Computed values

formula; symmetry; system; theory; remark; result
Zr3ScAu4; I4mm, tetragonal; -; HSE06 hybrid DFT; -; lowest optical phonon frequency at Γ (imaginary shown as negative) 61.49 cm-1
TiNb2Mo3; Cmm2, orthorhombic; under biaxial strain of +3.6% in the (100) plane; DFT (PBEsol); -; lowest optical phonon frequency at Γ (imaginary shown as negative) 62.14 cm-1
2H-tungsten diselenide; -; shear strain of +1.2% between the [11-20] and [1-100] directions; PET-OMAD-S+D3(BJ) (machine-learned potential); -; lowest optical phonon frequency at Γ (imaginary shown as negative) 28.75 cm-1
orthorhombic antimony selenide; Pnma, orthorhombic; under biaxial strain of -3% in the (100) plane; PET-OMat-S+D3(BJ) (machine-learned potential); -; lowest optical phonon frequency at Γ (imaginary shown as negative) 20.67 cm-1
TaWS3Se; P3m1; -; r2SCAN+D3(BJ); -; lowest optical phonon frequency at Γ (imaginary shown as negative) 21.95 cm-1
PbZn3Te4; P-43m, cubic; -; MACE-MPA-0 (machine-learned potential); -; lowest optical phonon frequency at Γ (imaginary shown as negative) 14.66 cm-1
CsLiTeCl6; P312, trigonal; -; r2SCAN meta-GGA; -; "lowest optical phonon frequency at Γ (imaginary shown as negative) 36.76 cm-1; orientationally averaged electronic relative permittivity ε_r,∞ 2.876; orientationally averaged refractive index in the long-wavelength limit 1.696; double refraction (n_e − n_o) -0.116"
Al4AsBi3; R3m, rhombohedral; -; r2SCAN meta-GGA; -; lowest optical phonon frequency at Γ (imaginary shown as negative) 32.70 cm-1
LaFe2C2; I4/mmm, tetragonal; under biaxial strain of +4.5% in the (001) plane; MACE-MPA-0 (machine-learned potential); -; lowest optical phonon frequency at Γ (imaginary shown as negative) 83.11 cm-1
SrPt3Cu2; P6/mmm; -; DFT (PBEsol); -; "lowest optical phonon frequency at Γ (imaginary shown as negative) 64.67 cm-1; ab-plane electron-phonon resistivity at 300 K 26.15 μΩ-cm; phonon-limited electrical resistivity ρ_c at 300 K 17.87 μΩ-cm; total EPC strength λ 0.261; mean free path l_e of conduction electrons at 300 K 9.311 nm"
ZrRh2Cu; P4/mmm; -; HSE06 hybrid DFT; -; lowest optical phonon frequency at Γ (imaginary shown as negative) 138.0 cm-1
Mg2ZnO3; Immm, orthorhombic; -; DFT (PBEsol); -; "lowest optical phonon frequency at Γ (imaginary shown as negative) 159.4 cm-1; lattice thermal conductivity (κ_xx + κ_yy + κ_zz)/3 at 300 K 16.61 W/mK; Tr(κ_L)/3 at 300 K with zero isotopic mass variance 17.01 W/mK"
ordered Cd0.25Zn0.75S0.75Te0.25; P3m1, trigonal; uniaxial strain ∥ [1-100]: -1.5%; PET-MAD-S 1.6 (machine-learned potential); -; lowest optical phonon frequency at Γ (imaginary shown as negative) 40.16 cm-1
MoCr7; I4/mmm; +2% biaxial strain in the (001) plane, other dimensions held; MACE-MPA-0 (machine-learned potential); -; lowest optical phonon frequency at Γ (imaginary shown as negative) 148.1 cm-1
C54 titanium disilicide; -; uniaxial strain ∥ [100]: +2.4%; DFT (PBEsol); -; lowest optical phonon frequency at Γ (imaginary shown as negative) 174.7 cm-1
GaAl3N3P; Cm; +3% biaxial strain in the (010) plane; PET-MAD-S 1.6 (machine-learned potential); -; lowest optical phonon frequency at Γ (imaginary shown as negative) 153.3 cm-1
BaCo2Sb2; I4/mmm, tetragonal; -; HISS; doubtful: it relaxed to a cell whose proportions differ from the given one's by over 8%; lowest optical phonon frequency at Γ (imaginary shown as negative) -60.10 cm-1
Ta4Mo; R-3m, rhombohedral; -; PET-OMAD-S (machine-learned potential); -; lowest optical phonon frequency at Γ (imaginary shown as negative) 108.8 cm-1
BaBiO2I; I4mm, tetragonal; -; DFT (PBEsol); -; "lowest optical phonon frequency at Γ (imaginary shown as negative) 54.45 cm-1; orientationally averaged electronic relative permittivity ε_r,∞ 5.884; orientationally averaged refractive index in the long-wavelength limit 2.426; double refraction (n_e − n_o) -0.275"
CdHg2Zn2Se5; I-4m2; -1% biaxial strain in the (001) plane; DFT (PBEsol); -; lowest optical phonon frequency at Γ (imaginary shown as negative) 21.46 cm-1
CaSn2O5; C2/c, monoclinic; -; r2SCAN meta-GGA; -; "lowest optical phonon frequency at Γ (imaginary shown as negative) -71.17 cm-1; orientationally averaged electronic relative permittivity ε_r,∞ 3.736; orientationally averaged refractive index in the long-wavelength limit 1.933"
D022 TaPd3; I4/mmm, tetragonal; uniaxial strain ∥ [100]: +1.2%; PET-MAD-S 1.6 (machine-learned potential); -; lowest optical phonon frequency at Γ (imaginary shown as negative) 117.3 cm-1
MgGa2SiN4; I-42m, tetragonal; P = 3 GPa; r2SCAN+D3(BJ); -; "lowest optical phonon frequency at Γ (imaginary shown as negative) 215.8 cm-1; orientationally averaged electronic relative permittivity ε_r,∞ 4.722; orientationally averaged refractive index in the long-wavelength limit 2.173; double refraction (n_e − n_o) 0.017"
Al3NPAs; Imm2, orthorhombic; -; PET-OMat-S (machine-learned potential); -; "lowest optical phonon frequency at Γ (imaginary shown as negative) 100.8 cm-1; lattice thermal conductivity (κ_xx + κ_yy + κ_zz)/3 at 300 K 21.46 W/mK; Tr(κ_L)/3 at 300 K with zero isotopic mass variance 21.46 W/mK"
VMoN; P4/nmm, tetragonal; -; r2SCAN meta-GGA; -; lowest optical phonon frequency at Γ (imaginary shown as negative) 140.9 cm-1
B2Ga2Al3P7; R3m, rhombohedral; cell parameters taken from B2Ga2Al3As7; PET-OMat-S (machine-learned potential); -; lowest optical phonon frequency at Γ (imaginary shown as negative) 52.90 cm-1
LaTaO4; I41/a; -; r2SCAN meta-GGA; -; lowest optical phonon frequency at Γ (imaginary shown as negative) 65.93 cm-1
ScCu4Au; F-43m, cubic; cell parameters taken from ScNi4Au; DFT (PBEsol); -; lowest optical phonon frequency at Γ (imaginary shown as negative) 105.6 cm-1
LiLa2CuO2S2; P-4m2, tetragonal; under biaxial strain of -1.6% in the (100) plane; r2SCAN+D4; -; "lowest optical phonon frequency at Γ (imaginary shown as negative) 77.20 cm-1; orientationally averaged electronic relative permittivity ε_r,∞ 5.855; orientationally averaged refractive index in the long-wavelength limit 2.420"
Nb2TiSiC4; P3m1, trigonal; -; PET-OMAD-S (machine-learned potential); -; lowest optical phonon frequency at Γ (imaginary shown as negative) 81.42 cm-1
MgGeP2; I-42d; +2% biaxial strain in the (100) plane; DFT (PBEsol); -; lowest optical phonon frequency at Γ (imaginary shown as negative) 99.71 cm-1
CaZnOSe; P63mc, hexagonal; -; SevenNet-0+D3(BJ) (machine-learned potential); -; lowest optical phonon frequency at Γ (imaginary shown as negative) 55.86 cm-1